Simulation summary

Sc2ZrIn, (100) film, about 13 Å thick ({110} on the underlying tetragonal axes), with Ti for the outermost Sc
functional: PBEsol
electron work function: 3.7 eV

BaLaNiBiO6 [Cm], Mo substituting for Bi, 1 in 4
functional: r2SCAN
remark: doubtful
a-axis lattice constant: 9.975 angstrom
b: 5.778 angstrom
c: 5.806 angstrom
average bond length at the dopant site (6 nearest neighbors): 1.932 angstrom
relative change in volume per atom: -0.302 %